formula  system  method  remark  result
SiH3(NiPr2)/a-Al2O3 (7.2 F nm⁻²)  0.90 intact molecules per nm²  RPBE-D3//r2SCAN+rVV10  not checked against measurements; one small patch, and a learned potential made the glass; the surface is metastable, as it has a lower form; a bond of the surface opens  binding energy to the surface (negative if bound) -1.19 eV
HF adsorbed on the Ru(0001) surface precovered with 11.8 × 10^14 O atoms/cm²  1.02 nm² surface supercell  rev-vdW-DF2  this method missed its lab check on clean surfaces  ΔE_ads (negative for stable adsorption) -0.20 eV; change in adsorption energy relative to the clean surface (positive = weaker binding) 0.02 eV
RuCp2 adsorbed on amorphous SiO2 with 4.1 Si-CH3 per nm²  0.69 intact molecules per nm²  RPBE-D3//r2SCAN+rVV10  not checked against measurements; one small patch, and a learned potential made the glass  binding energy to the surface (negative if bound) -0.53 eV
3-hexyne adsorbed on bare TiN(100)  0.86 intact molecules per nm²  rev-vdW-DF2  the same calculation in r2SCAN+rVV10 missed its lab check; a bond of the surface opens  binding energy to the surface (negative if bound) -0.72 eV
H2 adsorbed on hydroxylated monoclinic HfO2(-111), with 2.3 terminal OH and 2.3 bridging OH per nm²  coverage 0.76 per nm², intact  ωB97M-V//r2SCAN+rVV10  not checked against measurements  binding energy to the surface (negative if bound) -0.21 eV
atomic Cl adsorbed on bare CoSi2(111), ending in a Si-Co-Si trilayer  coverage of 0.91 × 10¹⁴ cm⁻²  rev-vdW-DF2  not checked against measurements  binding energy to the surface (negative if bound) -3.30 eV; adsorption energy per half Cl2 molecule consumed, free Cl2 as reference -1.88 eV
Mo(CO)6/Si(100) adsorption system, bare p(2×2) substrate with buckled dimers  0.85 intact molecules per nm²  rev-vdW-DF2//r2SCAN+rVV10  the same calculation in r2SCAN+rVV10 missed its lab check; at best metastable, as a reacted form is lower in r2SCAN+rVV10  binding energy to the surface (negative if bound) -0.50 eV
CO2 on CO-precovered Rh(111) (9.9 CO/nm²)  1.01 nm² surface supercell  RPBE//rev-vdW-DF2  the same calculation in rev-vdW-DF2 missed its lab check on clean surfaces  ΔE_ads (negative for stable adsorption) 0.43 eV; change in adsorption energy relative to the clean surface (positive = weaker binding) 0.32 eV
PF3 adsorbed on the Mo(110) surface precovered with 3.4 × 10^14 I atoms/cm²  1.75 nm² surface supercell  optB88-vdW//rev-vdW-DF2  the same calculation in rev-vdW-DF2 missed its lab check on clean surfaces  ΔE_ads (negative for stable adsorption) -1.64 eV
Ti(CH3CH(CH3)O)4 adsorbed on Si-terminated C54-TiSi2(111)  -  rev-vdW-DF2  this method missed its lab check  ΔE_ads (negative for stable adsorption) -1.83 eV; E_f (vs. Ti(s), CH4(g), H2O(g), H2(g)) 2.41 eV
NO on fluorinated m-ZrO2(-111), surface F density 18.0 × 10¹⁴ cm⁻²  0.75 intact molecules per nm²  r2SCAN+rVV10  not checked against measurements; the surface is metastable, as it has a lower form  binding energy to the surface (negative if bound) -0.46 eV